NbPS (#71) by PBEsol → density of states within about 0.4 eV of the Fermi level 0.487 states/eV per atom
AlBN2 (P3m1), Si substituting for Al (site 1 of 2), under -2% of biaxial strain in the (0001) plane (on the ordered crystal's own axes), 1 in 8 by PBEsol → substitution energy 1.90 eV
HfZr2CN2 (P-3m1), (10-10) surface, 11.2 Å film by LDA (remark: doubtful: it includes the strain energy of another functional's geometry) → surface energy 3.15 J/m²
AsP (C2) by PBE+D3(BJ) → volume 19.6 Å³ per atom
Ag$_{5}$Ba (#191), Zn$_{\mathrm{Ag}}$ center (6-fold site), under -0.8% of biaxial strain in the (0001) plane, 10% Zn by r2SCAN → density of states within about 0.4 eV of the Fermi level 0.428 states/eV per atom
CsAsSe$_{2}$ (#14) by PBEsol → lattice constant a 6.990 Å, lattice constant b 14.70 Å, lattice constant c 11.16 Å
CuAl, (11-20) slab, about 8 Å thick ({110} on the underlying cubic axes), with Ag for the outermost Cu by PBE → work function 4.45 eV
Ti$_{2}$CN (#25), Vac$_{\mathrm{N}}$ (q = 0) center, 32-atom cell by PBE (remark: doubtful: the average over energy may be far from the value at the Fermi level itself, and can even change the other way) → density of states within about 0.4 eV of the Fermi level 0.667 states/eV per atom
ordered W$_{0.5}$Mo$_{0.5}$S$_{0.5}$Se$_{1.5}$ (#156), Mo$_{\mathrm{Se}}$ (q = 0) center (site 3 of 6), 36-atom cell by rev-vdW-DF2 → mean outward shift of the defect site's first shell of neighbours -0.145 Å, largest shift of a host atom 0.147 Å
TiSi (P63/mmc), (10-10) surface, 8.9 Å film by PBEsol → mean distance to the nearest neighbour 2.496 Å, distance between the film's outermost nuclei 7.126 Å, shortest distance between two atoms 2.471 Å
Ti2TaNbRu4 (R-3m) by LDA → density of states within about 0.4 eV of the Fermi level 1.170 states/eV per atom
hexagonal close-packed rhenium, H$_{\mathrm{i}}$ (q = 0) center, 48-atom cell by r2SCAN → largest shift of a host atom 0.056 Å
(010) ordered Ge$_{0.25}$Si$_{0.75}$ surface (#44), 19.2 Å film, hydrogen-capped by r2SCAN (remark: doubtful: it includes the strain energy of another functional's geometry) → surface energy relative to the bulk and H2 molecules 0.240 J/m²
(100) anatase-type zirconium(IV) oxide surface, 6.0 Å film by AM05 → ionization potential 6.37 eV
MgCdSSe (R3m) by PBE → calculated band gap 1.61 eV
(010) ordered Ge$_{0.5}$Si$_{0.5}$O$_{2}$ surface (#18), 9.4 Å film by PBEsol → calculated band gap 3.00 eV
VZr$_{2}$N$_{3}$ (#164), Sn$_{\mathrm{Zr}}$ center, 25% Sn by PBE (remark: doubtful) → density of states within about 0.4 eV of the Fermi level 0.395 states/eV per atom
ordered Hf$_{0.5}$Zr$_{0.5}$O$_{2}$ (#115), Hf$_{\mathrm{Zr}}$ (q = 0) center, 24-atom cell by PBEsol → mean outward shift of the defect site's first shell of neighbours -0.019 Å, largest shift of a host atom 0.019 Å
ordered RbBr$_{0.5}$I$_{0.5}$ (#123), H$_{\mathrm{i}}$ (q = 0) center, 32-atom cell by LDA → net spin moment of the cell 1 μB, largest spin moment on one atom 0.589 μB
Ni$_{9}$PtFe$_{2}$ (#164) by PBE → density of states within about 0.4 eV of the Fermi level 1.066 states/eV per atom, spin polarisation near the Fermi level -56.87 %, shear modulus (Hill average) 92.90 GPa, Young's modulus (Hill average) 241.3 GPa, elastic constant C11 349.1 GPa, elastic constant C12 136.1 GPa
ordered Ta$_{0.5}$Nb$_{0.5}$N (#150) by vdW-DF-cx → density of states within about 0.4 eV of the Fermi level 0.124 states/eV per atom
rock-salt InP (Fm-3m), (110) surface, 7.8 Å film by rev-vdW-DF2 → density of states within about 0.2 eV of the Fermi level 0.374 states/eV per atom
HfO2 (Pbca), (001) surface, 10.1 Å film by PBEsol → surface energy 1.84 J/m²
spinel In$_{2}$MnO$_{4}$ by PBE (remark: not the ground state) → net moment 0.71 μB per atom